According to DFT (r2SCAN), La5AgAu4 in P4/mmm has a states at the Fermi level of 0.78 per eV per atom.